Computed values

Q: What does v2-sregTM give for the cementite-type Cr3C (010) surface (16.5-Å-thick slab)?
A: The calculated band gap is 0.00 eV.

Q: What does r²SCAN give for a Si atom occupying a N lattice site (site 1 of 3) in Sc4AlN5 (space group R-3m, #166) (with 6.67% silicon) (remark: doubtful: the cells may differ in a second way, such as a distortion that only some of them made, so their differences needn't come from the stated change)?
A: The mean distance from the doped site to its 6 nearest neighbours is 2.526 Å.